DFT results

[LAK on r2SCAN geometries] amorphous InGaZnO4 of low density (4.75 g/cm³), O atom (bonded to 2 In and 1 Ga; 3.57 Å from the defect) at an O vacancy holding two H (charge +2; as one H on metal and a hydroxyl; the missing O was bonded to 1 In, 1 Ga and 1 Zn; nearest metals Ga at 1.8 Å, In at 2.1 Å, Zn at 2.6 Å, Ga at 3.1 Å and Zn at 3.8 Å) (remark: such values missed their lab check; a learned potential made the glass): ¹⁷O NMR quadrupolar coupling parameter C_Q = 5.41 MHz